Calculated properties

Calculations on the MoO$_{2}$(NH)Br$_{2}$(a) + H(a) → MoO$_{2}$(NH)Br(a) + HBr(a) step on a β-Mo$_{2}$N(001) slab with both Mo and N in the terminating layer with optB88-vdW//rev-vdW-DF2 (remark: the same calculation in rev-vdW-DF2 missed its lab check; close to its periodic image, so may depend on the cell's size; only an estimate, as no saddle converged) yield a reaction barrier referenced to the separately adsorbed reactants of 1.60 eV.